DFT results

With r2SCAN, we obtain for the CaBeC$_2$O$_6$(101) surface [P-42$_1$m] (remark: perhaps lowered by a distortion) a surface energy of 0.44 J/m².
With r2SCAN, we obtain for the Fe$_2$ZrGe$_2$(116) surface [I4/mmm] a surface energy of 1.39 J/m².
With r2SCAN, we obtain for the SnZrSe$_3$(100) surface [Pnma] a surface energy of 0.13 J/m².
With r2SCAN, we obtain for the PdFe$_4$Mn$_3$(001) surface [Fmmm] a surface energy of 2.00 J/m².
Calculations on the (211) facet of LiHfMnH6 [F-43m, No. 216] (no spin) with r2SCAN (remark: may be polar) yield a surface energy of 1.62 J/m².
Calculations on the (211) surface of Fe2CoNi [Fm-3m] with r2SCAN yield a surface energy of 2.41 J/m².
With r2SCAN, we obtain for the (311) surface of NaAl22As13Te14 [F-43m] (remark: perhaps lowered by a distortion) a surface energy of 0.76 J/m².
Calculations on the CoZr$_3$(010) surface [Cmcm] (non-spin-polarized) with PBEsol yield a surface energy of 1.57 J/m².